Simulation summary

LaMgSn (space group P31m, #157) | TM | density of states within about 0.4 eV of the Fermi level 0.769 states/eV per atom
L12 AlPt3, Pd_Al center, substituted fraction x = 1/8 | DFT-HSE06 | density of states within about 0.4 eV of the Fermi level 0.571 states/eV per atom
NbNiSn (space group P63/mmc, #194), V_Ni (q = 0) center, 36-atom supercell | r2SCAN+rVV10 | density of states within about 0.4 eV of the Fermi level 0.786 states/eV per atom
ScZr4Se8 (space group R-3m) | DFT-PBEsol | density of states within about 0.4 eV of the Fermi level 0.405 states/eV per atom
Al3Ir2 (space group P-3m1, #164) | SCAN+rVV10 | density of states within about 0.4 eV of the Fermi level 0.476 states/eV per atom
LiMgPtSb (space group F-43m, #216), Pt_Sb (q = 0) center, 32-atom supercell | vdW-DF | density of states within about 0.4 eV of the Fermi level 0.201 states/eV per atom
TiNiSi (space group P-62m) | BEEF-vdW | density of states within about 0.4 eV of the Fermi level 0.694 states/eV per atom
Ti3Ta2Ge3 (space group P63/mcm), neutral Ti vacancy, 32-atom cell | DFT-PBEsol | density of states within about 0.4 eV of the Fermi level 0.624 states/eV per atom
Al8EuFe4 (space group I4/mmm, #139), O_i (q = 0) center, 26-atom supercell | HISS | density of states within about 0.4 eV of the Fermi level 0.239 states/eV per atom | spin polarisation near the Fermi level -14.82 % | net spin moment of the cell 33.74 μB | largest spin moment on one atom 6.845 μB
HfInNTi (space group P-3m1, #164), Hf_Ti (q = 0) center, 32-atom supercell | DFT-PBEsol | density of states within about 0.4 eV of the Fermi level 0.420 states/eV per atom
HfPd9Sn2 (space group P4/mmm, #123), Al_Sn center, substituted fraction x = 1/4 | HISS | density of states within about 0.4 eV of the Fermi level 0.149 states/eV per atom
Ba4CuPdZn2 (space group P-6m2, #187), Li_Zn center (next to 3 Pd), substituted fraction x = 1/8 | r2SCAN+rVV10 | density of states within about 0.4 eV of the Fermi level 0.830 states/eV per atom
B5GaP6 (space group P1, #1), Ge_B center (site 3 of 5), substituted fraction x = 1/10 | DFT-PBEsol (remark: doubtful: it relaxed to a cell whose proportions differ from the given one's by over 8%) | density of states within about 0.4 eV of the Fermi level 0.129 states/eV per atom
Fe3SnTa2 (space group P63/mmc, #194) | DFT-r2SCAN | density of states within about 0.4 eV of the Fermi level 0.769 states/eV per atom | spin polarisation near the Fermi level 41.83 % | largest spin moment on one atom 2.383 μB
Mg3Ni8Sn (space group Cm, #8), V_Mg (q = 0) center (next to 4 Mg and 12 Ni), 36-atom supercell | HISS | density of states within about 0.4 eV of the Fermi level 0.518 states/eV per atom
δ-Al3Pd2 | MS0 | density of states within about 0.4 eV of the Fermi level 0.235 states/eV per atom